Calculated properties

Within rev-vdW-DF2, the dissociation of adsorbed SiN(CH3)2 into adsorbed N(CH3)2 and Si on Mo(110) (remark: this method missed its lab check) is found to have a barrier height from the adsorbed reactant to the transition state of 0.52 eV.

Within rev-vdW-DF2, the dissociation of adsorbed C2H4 into adsorbed CH2CH and H on Ru(0001) (remark: this method missed its lab check) is found to have a barrier height from the adsorbed reactant to the transition state of 0.28 eV and an apparent activation energy relative to the gas-phase reactant of -1.17 eV.